DFT results

According to r2SCAN+rVV10, AlEt3 adsorbed on hydroxylated bixbyite In2O3(111), with 3.4 bridging OH per nm² (coverage 0.56 per nm², intact) (remark: at best metastable, as a reacted form is lower in r2SCAN+rVV10) has a shortest adsorbate–surface Al–O distance of 1.86 angstrom and a largest adsorption-induced change in Al-C bond length of 0.090 angstrom.
According to r2SCAN+rVV10, AlMe2(OiPr) adsorbed on Ge(100)-(2×1), with one OH and one H on each dimer, and every OH on the same side of the row (coverage 0.78 per nm², intact) has a shortest adsorbate–surface Al–O distance of 1.90 angstrom, a d_min(H···O) for O-H···O hydrogen bonds donated by the surface of 1.71 angstrom, a largest adsorption-induced change in Al-O bond length of 0.066 angstrom and a largest adsorption-induced change in Al-C bond length of 0.035 angstrom.